DFT results

Crystal; Space group; System; Functional; Result
P4O10; R3; -; G₀W₀@r2SCAN; "lowest direct E_g^QP (G0W0 from r2SCAN) 10.14 eV; difference between the direct and fundamental band gaps (G0W0 from r2SCAN) 0.13 eV"
Sr2YAlO5 (strontium yttrium aluminum oxide); Fmmm, #69; -; DFT (r2SCAN); "ρ_calc 5.11 g cm⁻³; signed distance to the hull of all other phases (positive above) 56 meV atom⁻¹; E_coh 6.16 eV/atom"
V3Mn2Co; P-3m1; -; DFT (r2SCAN); volume per atom 12.0 Å³ per atom
Cs2MnSnCl6 (cesium manganese tin chloride); Fm-3m, #225; -; hybrid DFT (HSE06); volume per atom 30.9 Å³ per atom
Fe2Ni2Ir; C2/m; -; DFT (r2SCAN); "ρ_calc 11.63 g cm⁻³; signed distance to the hull of all other phases (positive above) 63 meV atom⁻¹; E_coh 5.25 eV/atom; total DOS at the Fermi energy 0.65 per eV per atom"
CaLaO2 (calcium lanthanum oxide); I41/amd, #141; -; DFT (r2SCAN); magnetic moment 0.00 μB/atom
LiNbCo2B8 (lithium niobium cobalt boride); Amm2, #38; -; DFT (r2SCAN); formation energy per atom -0.31 eV/atom
Al2MoO6 (aluminum molybdenum oxide); P42/mcm, #132; -; DFT (r2SCAN); formation energy per atom -2.61 eV/atom
Ra2BaIrO6; C2/m; -; DFT (r2SCAN); magnetic moment 0.00 μB/atom
In3WO6; P-1; -; DFT (r2SCAN); formation energy per atom -1.84 eV/atom
Sc2BiTe (scandium bismuth telluride); Pbcm, #57; (010)-oriented surface; DFT (r2SCAN); surface energy 0.75 J/m2
Fe7Co8In intermetallic; Pm-3m, #221; double counting: fixed, bands: r2scan, kelvin: 600; r2SCAN+DMFT at 600 K with a fixed double counting; "minimum of the magnetic-ion character at the VBM and at the CBM (DMFT, 0 if gapless or if the gap is set by a wide band) 0.00 %; average long-lived magnetic moment of the Fe atoms from DMFT 2.45 Bohr magnetons"
RbFe3Mo2O11 (rubidium iron molybdenum oxide); P321, #150; -; r2SCAN+U; "ρ_calc 3.99 g cm⁻³; signed distance to the hull of all other phases (positive above) 84 meV atom⁻¹"
Mn6Sn intermetallic; C2/m, #12; -; DFT (r2SCAN); magnetic moment 0.00 μB/atom
BiCoMn2O6 (bismuth cobalt manganese oxide); P21/m, #11; -; r2SCAN+U+rVV10; "largest atom-resolved magnetic moment 3.29 Bohr magnetons; magnetic polarization J 0.00 T; energetic preference for ferromagnetism over the lowest-lying alternative ordering -16 meV per magnetic atom"
NbVO5 (niobium vanadium oxide); Pnma, #62; gap: HSE06, wavelength: 589, thickness: 500; DFT (r2SCAN); theoretical Kane energy at the minimum direct band gap 0.00 eV
Co10Be11Al5 intermetallic; P4/mmm, #123; -; DFT-PBEsol; magnetic moment 0.00 μB/atom
MgFe4O5 (magnesium iron oxide); P-1, #2; -; r2SCAN+U; volume per atom 10.1 Å³ per atom
Au2O3SSe3; P1, #1; -; HSE06+D3; formation energy per atom -0.49 eV/atom
TiW4Si3 (titanium tungsten silicide); I4/mcm, #140; -; DFT (r2SCAN); "ρ_calc 12.64 g cm⁻³; signed distance to the hull of all other phases (positive above) 17 meV atom⁻¹; E_coh 6.64 eV/atom; total DOS at the Fermi energy 0.39 per eV per atom"
InVI3; R3c; -; r2SCAN+U+rVV10; "largest atom-resolved magnetic moment 2.70 Bohr magnetons; magnetic polarization J 0.00 T; energetic preference for ferromagnetism over the lowest-lying alternative ordering -7 meV per magnetic atom"
Cs6O(NO3)(N3)3; R-3c; -; r2SCAN+rVV10; "ρ_calc 3.69 g cm⁻³; signed distance to the hull of all other phases (positive above) 72 meV atom⁻¹; E_coh 3.78 eV/atom"
Cs4LiInSn3 intermetallic; P-1, #2; -; DFT (r2SCAN); "ρ_calc 4.18 g cm⁻³; signed distance to the hull of all other phases (positive above) -14 meV atom⁻¹; E_coh 2.20 eV/atom"
Fe4S2Se3Sn; Cmcm, #63; -; r2SCAN+rVV10; "largest atom-resolved magnetic moment 3.07 Bohr magnetons; magnetic polarization J 0.00 T; magnitude of the spin polarization at the Fermi level 0.00 %; energetic preference for ferromagnetism over the lowest-lying alternative ordering -327 meV per magnetic atom"